Calculations on gaseous Cr(CO)4(PF3)⁺ (doublet, cation of: tetracarbonyl(trifluorophosphine)chromium) with ωB97X-D3(BJ) (remark: a ground state's spin is unsure) yield a shortest Cr-C distance (center to ligand) of 1.968 Å, a longest Cr-C distance (center to ligand) of 1.999 Å, a Cr-P distance of 2.311 Å, a smallest C-Cr-C angle of 86 degrees, a largest C-Cr-C angle of 177 degrees and a smallest C-Cr-P angle of 86 degrees.

With ωB97X-D3(BJ), we obtain for gaseous Cr(CO)5(N2) (name: pentacarbonyl(dinitrogen)chromium) a shortest Cr-C distance (center to ligand) of 1.876 Å, a longest Cr-C distance (center to ligand) of 1.914 Å, a Cr-N distance (center to ligand) of 2.021 Å, a smallest C-Cr-C angle of 89 degrees, a largest C-Cr-C angle of 179 degrees and a smallest C-Cr-N angle of 91 degrees.